First-principles data

When an O atom (bonded to 1 In and 2 Ga; 3.37 Å from the defect) at an O vacancy (charge 0; the missing O was bonded to 1 In and 2 Ga; nearest metals Ga at 1.6 Å, Ga at 1.6 Å, In at 2.1 Å, Zn at 3.2 Å and In at 3.2 Å) in a-InGaZnO (In:Ga:Zn = 2:1:1) is calculated with r2SCAN (remark: such values missed their lab check; a learned potential made the glass; the sign means little, as η is near 1), the nuclear quadrupole coupling constant C_Q of ¹⁷O is 5.00 MHz and the η (EFG) is 0.96. We ran LAK on r2SCAN geometries on an O atom (bonded to 4 In; 2.36 Å from the defect) at an O vacancy (charge +2; the missing O was bonded to 4 In; nearest metals In at 2.4 Å, Ga at 2.4 Å, In at 2.6 Å, In at 2.7 Å and In at 2.7 Å) in a-InGaZnO (In:Ga:Zn = 3:1:1) (remark: such values missed their lab check; a learned potential made the glass; the structure isn't a minimum in HSE06) and found that its nuclear quadrupole coupling constant C_Q of ¹⁷O is -3.25 MHz.